{"formula": "Ir3Ca2Si5", "sg": "No. 15", "xc": "r2SCAN meta-GGA", "nearest neighbours (Ir–Si) [Å]": 2.35, "nearest neighbours (Ca–Si) [Å]": 2.99}
{"formula": "InLiKI3", "sg": "No. 11", "xc": "r²SCAN+rVV10", "energy above hull [meV/atom]": 50, "cohesive energy [eV/atom]": 2.74, "density [g/cm³]": 3.64, "formation energy with spin-orbit coupling [eV/atom]": -1.128}